compound & space group & case & functional & remark & result \\
\hline
amorphous mixed oxide of indium, gallium and zinc in the atomic proportions 1:3:6 & - & O atom (bonded to 1 Ga and 3 Zn; 3.77 Å from the defect) at interstitial H (charge +1; as a hydroxyl; nearest metals Ga at 2.4 Å, Ga at 2.5 Å, Zn at 2.8 Å, In at 3.4 Å and Zn at 3.5 Å) & DFT (r2SCAN) & not checked against measurements; a learned potential made the glass; without the cell's charged background, about 0.2 eV higher per unit of positive charge; with the core hole its sign may differ & initial-state contribution to the O 1s binding energy shift from the average over O atoms in the defect-free film 0.47 eV; initial-state O 1s core-level binding energy shift relative to the same atom in the defect-free structure 0.01 eV \\
RuSi (ruthenium monosilicide) & #221 & vacancy-mediated rhenium diffusion, substitutional on the Si site, paired with V_Si & RPBE on r2SCAN geometries & the same calculation in r2SCAN missed its lab check; may not be converged with the cell's size & activation energy of diffusion at a fixed vacancy concentration 1.64 eV \\
adsorbed Rh(acac)(CO)2 → adsorbed Rh(CO)2 + adsorbed acac on Rh(211) pre-covered by CH3 at 5.6 nm⁻² & - & 1.78 nm² cell, acac: acetylacetonate & RPBE//rev-vdW-DF2 & - & saddle-point energy with respect to the gaseous reactant 1.48 eV; transition-state destabilisation relative to the clean surface, both energies referenced to the gas (positive = less stable) 2.78 eV \\
amorphous InGaO_x (In/Ga = 2/1) & - & O atom (bonded to 4 In; 3.12 Å from the defect) at interstitial H (charge +1; as a hydroxyl; nearest metals In at 2.6 Å, In at 2.6 Å, In at 2.8 Å, Ga at 2.8 Å and Ga at 3.0 Å) & HSE06 on r2SCAN geometries & such values missed their lab check; a learned potential made the glass & nuclear quadrupole coupling constant C_Q of ¹⁷O -2.23 MHz \\
TaC (tantalum carbide) & #225 & unsupported (110) film with a thickness of 0.63 nm, made, 4-atomic-layer film with current flowing along [001] at 300 K & RPBE on rescaled r2SCAN geometries & not checked against measurements & Sharvin conductance per width GSh/W at a Fermi-level offset of -0.2 eV 5.42 G₀/nm; Sharvin conductance per width GSh/W at a Fermi-level offset of -0.1 eV 5.33 G₀/nm; Sharvin conductance per width GSh/W at a Fermi-level offset of +0.1 eV 5.16 G₀/nm; Sharvin conductance per width GSh/W at a Fermi-level offset of +0.2 eV 5.12 G₀/nm \\
the aqueous equilibrium [Pb(C3H2O4)(H2O)3] + C3H2O4²⁻ ⇌ [Pb(C3H2O4)2(H2O)]²⁻ + 2 H2O & - & ligand, in any protonation state: malonate & ωB97M-V/SMD//B3LYP-D4 with 12 explicit outer waters & this method missed its lab check; the method's mean absolute error on like measurements is 2.5 log units & log10 of the association constant at 25 °C 0.6; standard reaction free energy ΔG° at 25 °C -3.5 kJ/mol \\
reaction Si3H8* + Cl* → SiH3SiH2SiH2* + HCl* on Ni-terminated δ-Ni2Si(100) (axes b < a < c) precovered with 5.7 Cl per nm² & - & simulation cell of 1.05 nm² in the surface plane & rev-vdW-DF2 & this method missed its lab check on clean surfaces' barriers; the barrier may be too high, as the path starts above the reactants' lowest state; the layer rearranges into a higher form than its reference, and a lower one may exist; close to its periodic image, so may depend on the cell's size; the clean surface's value is doubtful & transition-state destabilisation relative to the clean surface, both energies referenced to the gas (positive = less stable) 2.59 eV \\
amorphous GaZnO_x (Ga/Zn = 5/1) & - & O atom (neighbours Ga at 1.91 Å (which has 5 O), Ga at 1.92 Å (5 O), Zn at 2.02 Å (5 O); 2.94 Å from the defect) at an O vacancy (charge 0; the missing O was bonded to 2 Ga and 2 Zn; nearest metals Ga at 1.5 Å, Ga at 1.7 Å, Zn at 2.5 Å, Zn at 2.6 Å and Ga at 3.3 Å) & r2SCAN with a full core hole & such values missed their lab check; a learned potential made the glass & E_onset(with defect) − E_onset(without defect) for the same atom's O K-edge absorption -0.54 eV; O K-edge absorption centroid shift relative to the same atom without the defect 0.14 eV \\